Simulation summary

[AM05] Ru2Ta2CN3 in Pmm2, #25: near-Fermi-level density of states (DOS, window half-width ≈ 0.2 eV) = 0.500 states/eV per atom
[DFT (LDA)] NiIr2 in Immm, #71: near-Fermi-level density of states (DOS, window half-width ≈ 0.2 eV) = 1.044 states/eV per atom, mean Fermi speed = 3.848 10⁵ m/s